Computed values

- Pd diffusion in Rh (bulk): DFT (r2SCAN) (remark: this method missed its lab check) diffusion barrier of the Pd_RhV_Rh pair 1.86 eV